Calculated properties

Formula  System  Functional  Remark  Reverse activation barrier from the separately adsorbed products [eV]
reaction Ru(PhEt)* → Ru(cyclo[C(CH2CH2)CHCHCHCHCH])* + H* on Ru(10-15) precovered with 13.3 O per nm²  1.35 nm² cell, PhEt: ethylbenzene  optB88-vdW//rev-vdW-DF2  the same calculation in rev-vdW-DF2 missed its lab check on clean surfaces' barriers; the layer rearranges into a higher form than its reference, and a lower one may exist; the surface itself rearranges; the search may have missed a lower arrangement of the layer  0.99